DFT results

formula	space group	method	atomic volume [Å³ per atom]
Pt$_2$NiCoLa$_8$	P2/m, #10	DFT-r2SCAN	31.7
Pu$_2$ThNa$_3$Se$_6$	C2/m, #12	r²SCAN+rVV10	26.8
FeK$_4$P$_2$S$_8$	P-1, #2	r²SCAN+rVV10	25.3
Mg3Pt2Ga	Ibam	DFT-r2SCAN	17.9
In$_3$Au$_2$IrYGd$_2$	Amm2, #38	DFT-r2SCAN	22.6
Eu3BiHf4O14	R-3m	DFT-r2SCAN	13.5
BiPtCa	P6$_3$mc, #186	DFT-r2SCAN	24.0
Ga$_2$Mn	P4/mmm, #123	DFT-r2SCAN	16.3